Formula; Space group; Functional; Remark; Near-Fermi-level density of states (DOS, window half-width ≈ 0.2 eV) [states/eV per atom]; ⟨vF⟩ [10⁵ m/s]
Mn3Co; Pm-3m; LDA; doubtful; 1.319; 2.912